Computed values

When Bi2CdCs4 (space group R-3m) is calculated with r2SCAN+rVV10, the band gap pressure coefficient is 140 meV/GPa, the calculated dE_g/d ln V is -1.45 eV, the calculated volume deformation potential of the minimum direct band gap is -2.10 eV and the K is 10.4 GPa.

We ran r2SCAN meta-GGA on Mo5Ta4Zr (space group P4/mmm) and found that its N(E_F) is 0.84 per eV per atom.

We ran r2SCAN+rVV10 on RuBrCl3 (space group C2/m) and found that its total magnetic moment per atom is 0.00 μB/atom.

When MgHfRhIn (space group P4mm) is calculated with r2SCAN meta-GGA, the calculated E_g (with SOC) is 0.00 eV.

When C16H12MnN8 (space group C2/c) is calculated with r2SCAN+rVV10, the manganese 3d occupation number per atom is 5.2, the VBM-referenced center of mass of the occupied Mn 3d partial DOS is -1.90 eV, the carbon 2p occupation number per atom is 2.5, the VBM-referenced center of mass of the occupied C 2p partial DOS is -5.74 eV, the nitrogen 2p occupation number per atom is 3.4 and the VBM-referenced center of mass of the occupied N 2p partial DOS is -4.72 eV.

When Na2FeH2P2O6 (space group Pnma) is calculated with r2SCAN+U, the avg. Bader charge (Na) is 0.90 e, the avg. Bader charge (Fe) is 1.55 e, the avg. Bader charge (H) is -0.61 e, the avg. Bader charge (P) is 3.67 e and the avg. Bader charge (O) is -1.58 e.

When Hf6AlP2 (space group P-62m) is calculated with r2SCAN meta-GGA, the reflectivity at 450 nm is 47 %, the reflectivity at 550 nm is 60 %, the reflectivity at 633 nm is 61 % and the reflectivity at 650 nm is 62 %.

We ran r2SCAN+rVV10 on Bi2Au2Ba (space group P21/m) and found that its elastic modulus c44 is 25.3 GPa, its elastic modulus c55 is 22.2 GPa, its elastic modulus c66 is 24.7 GPa, its elastic modulus c15 is 2.8 GPa, its elastic modulus c25 is -3.1 GPa and its elastic modulus c35 is 4.3 GPa.

When Zn2GeSe4 (space group I-42m) is calculated with r2SCAN meta-GGA, the avg. Bader vol. (Zn) is 14.8 Å3, the avg. Bader vol. (Ge) is 15.8 Å3 and the avg. Bader vol. (Se) is 31.6 Å3.

We ran r2SCAN meta-GGA on Pt15Fe4Mn (space group P4/mmm) and found that its DOS at E_F with SOC is 0.77 per eV per atom and its binding energy per atom relative to free atoms (SOC included) is 5.26 eV/atom.

When IrCa4 (space group I41/amd) is calculated with r2SCAN meta-GGA, the DOS at E_F with SOC is 0.53 per eV per atom and the binding energy per atom relative to free atoms (SOC included) is 3.20 eV/atom.

When Bi2Pd2Ba (space group P4/nmm) is calculated with r2SCAN+rVV10, the N(E_F) is 0.53 per eV per atom.